Computed values

ScCrO4 in I41/amd, #141 / r²SCAN / energy of formation: -2.69 eV/atom
BaPb2P2 in P63/mmc, #194 / rev-vdW-DF2 / energy of formation: -0.50 eV/atom
WCoB in P-62m, #189 / r²SCAN+rVV10 / energy of formation: -0.29 eV/atom
Cr2Be3Si in Cmcm, #63, spin polarization neglected / r²SCAN / energy of formation: -0.17 eV/atom
TiF4 in P21/m, #11, spin polarization neglected / r²SCAN+rVV10 / energy of formation: -3.64 eV/atom; vs expt.: TiF4 (Pnma): formation enthalpy = -1649.3 kJ/mol (298.15 K)
MgGa2S4 in P-3m1, #164 / r²SCAN+rVV10 / energy of formation: -1.08 eV/atom
Mn5O6 in C2/m, #12 / r²SCAN / energy of formation: -1.97 eV/atom
Er3Ni2Al2Si2 in Amm2, #38 / r²SCAN / energy of formation: -0.77 eV/atom
hexagonal MnNiGa in P63/mmc / r²SCAN / energy of formation: -0.37 eV/atom
NaNiTiCl7 in P-1, #2 / GGA-PBE / energy of formation: -1.32 eV/atom
LiOsO3 in R32, #155 / r²SCAN / energy of formation: -1.47 eV/atom
Li3Cr5Te8 in P-3m1, #164 / GGA-PBE / energy of formation: -0.40 eV/atom
LiIrB in Fddd / GGA-PBE / energy of formation: -0.31 eV/atom
LaIrGe in P4/nmm, #129 / GGA-PBE / energy of formation: -0.79 eV/atom
Cr2NbO6 in P21, #4 / r²SCAN+U / energy of formation: -2.52 eV/atom
Sc3Cl4 in P21/m, #11 / r²SCAN / energy of formation: -1.92 eV/atom
U2AsN2 in P-3m1, #164 / GGA-PBE / energy of formation: -1.29 eV/atom
GdCuO2 in R-3m / GGA-PBE / energy of formation: -2.31 eV/atom
Na4CdS3 in Imm2, #44 / r²SCAN / energy of formation: -1.16 eV/atom
HfNbBe2B2 in P63/mmc, #194 / r²SCAN / energy of formation: -0.69 eV/atom
CaBeF4 in Cmcm, #63 / r²SCAN0 / energy of formation: -3.99 eV/atom
ZnSi(OH)6 in P1 / r²SCAN+rVV10 / energy of formation: -1.57 eV/atom
Co3TeCl4 in I212121, #24 / r²SCAN+U / energy of formation: -0.73 eV/atom
AgBiOI2 in P4/nmm, #129 / r²SCAN+rVV10 / energy of formation: -0.74 eV/atom
LuAuSi in P-6m2, #187 / r²SCAN / energy of formation: -0.80 eV/atom
Eu3Cu2P2N in R-3m, #166 / r²SCAN / energy of formation: -1.03 eV/atom
SrZrN2 in R-3m / r²SCAN / energy of formation: -1.56 eV/atom
CsLu3O5 in Pmmm, #47 / r²SCAN / energy of formation: -3.35 eV/atom
Na2BaSn in P63/mmc, #194 / r²SCAN+rVV10 / energy of formation: -0.34 eV/atom
WNi6Be in P4/mmm, #123 / r²SCAN / energy of formation: -0.12 eV/atom
NaLaO2 in P3m1, #156 / r²SCAN / energy of formation: -2.82 eV/atom
NaLaOs4P4 in Cmmm, #65 / r²SCAN+rVV10 / energy of formation: -0.62 eV/atom